[PBEsol on HSE06 geometries] m-HfO2, complex of a substitutional Nb impurity at the Hf site and a substitutional Al impurity at the Hf site, charge +1, spin 1/2, about C1 symmetry, nucleus: Hf with 7 O at 2.03 to 2.28 Å, 2.28 Å from the atom with the most spin (remark: a lower, rearranged state exists): local spin population from Voronoi analysis = -0.010 electrons
[HSE] 4H-SiC in P63mc, S on C's site next to vanadium (V, which isn't a vacancy) on Si's site, 4H polytype, charge 0, spin 3/2, on the quasi-cubic site of C and the quasi-cubic site of Si, about Cs symmetry, nucleus: Si with 4 C at 1.83 to 1.93 Å, 2.71 Å from the atom with the most spin, mean of 2 alike: local spin population from Voronoi analysis = 0.026 electrons, integrated s spin density inside the atomic PAW sphere = 0.003 electrons, atomic d spin population ρd (PAW sphere) = 0.007 electrons